Simulation summary

When AuSnSb (P3m1) is calculated with DFT (LDA) (remark: doubtful: it includes the strain energy of another functional's geometry), the energy relative to the P-43m structure is -57.65 meV/atom.